DFT results

crystal & symmetry & case & method & result \\
\hline
HfRu3Ga2 & P-3m1 & (10-10) surface, ending in RuGa over HfRu & DFT-r2SCAN & outward relaxation of surface Ru atoms relative to the slab center -0.13 Å; outward relaxation of surface Ga atoms relative to the slab center -0.12 Å \\
orthorhombic zinc silicon nitride & - & (010) surface, N-terminated, with ZnSi beneath & DFT-r2SCAN & outward relaxation of surface N atoms relative to the slab center 0.03 Å \\
orthorhombic Sn$_2$IF$_3$ & Cmcm & (172) surface, terminated by Sn$_{0.5}$I$_{0.5}$ (out of Sn$_2$IF$_3$), with Sn$_{1.5}$I$_{0.5}$F$_3$ (out of Sn$_2$IF$_3$) and Sn$_2$IF$_3$ beneath & DFT-r2SCAN & outward relaxation of surface Sn atoms relative to the slab center -0.07 Å; outward relaxation of surface I atoms relative to the slab center 0.06 Å \\
luberoite (Pt$_5$Se$_4$) & - & (10$\bar{1}$) surface, Se-terminated, with Pt, Se and Pt beneath & DFT-r2SCAN & outward relaxation of surface Se atoms relative to the slab center -0.10 Å \\
cubic SmRh$_3$B & Pm$\bar{3}$m & (110) surface, terminated by half a plane of Rh, with SmRhB beneath & DFT-r2SCAN & outward relaxation of surface Rh atoms relative to the slab center -0.21 Å \\
SrAg2 & Imma & (101) surface, ending in 2 Ag over Sr & DFT-r2SCAN & outward relaxation of surface Ag atoms relative to the slab center -0.06 Å \\
Sc2GeTe4 & C2/m & (40-1) surface, ending in half a plane of Ge over Te & r2SCAN+rVV10 & outward relaxation of surface Ge atoms relative to the slab center -0.33 Å \\
orthorhombic barium orthothiosilicate (Ba$_2$SiS$_4$) & Pnma & (010) surface, terminated by half a plane of S, with Ba$_2$SiS$_2$ beneath & r2SCAN+rVV10 & outward relaxation of surface S atoms relative to the slab center -0.08 Å \\
Al2Si4O10(O2) & P-1 & (001) surface, ending in 2 O over O & r2SCAN+rVV10 & outward relaxation of surface O atoms relative to the slab center 0.01 Å \\
monoclinic MgAgAu$_4$ & C2/m & (110) surface, terminated by half a plane of Ag, with Au beneath & DFT-r2SCAN & outward relaxation of surface Ag atoms relative to the slab center -0.18 Å \\
cubic HoAl$_3$ & Pm$\bar{3}$m & (110) surface, terminated by half a plane of Al, with HoAl beneath & DFT-r2SCAN & outward relaxation of surface Al atoms relative to the slab center -0.22 Å \\
orthorhombic strontium thioaluminate (SrAl$_2$S$_4$) & Cccm & (010) surface, terminated by half a plane of Sr, with S beneath & DFT-r2SCAN & outward relaxation of surface Sr atoms relative to the slab center -0.57 Å \\
mullite-type LaMn$_2$O$_5$ & - & (010) surface, terminated by 2 O, with La beneath & r2SCAN+U & outward relaxation of surface O atoms relative to the slab center -0.11 Å \\
C12H14O16Zn3 & P-1 & (001) surface, ending in HO over O & r2SCAN+rVV10 & outward relaxation of surface H atoms relative to the slab center -0.59 Å; outward relaxation of surface O atoms relative to the slab center -1.03 Å \\
cubic La$_3$MgO & Pm$\bar{3}$m & (110) surface, terminated by half a plane of La, with LaMgO beneath & r2SCAN+rVV10 & outward relaxation of surface La atoms relative to the slab center -0.10 Å \\
monoclinic Y$_2$ScCrS$_6$ & P2$_1$/c & (010) surface, S-terminated, with S and Y beneath & DFT-r2SCAN & outward relaxation of surface S atoms relative to the slab center -0.18 Å \\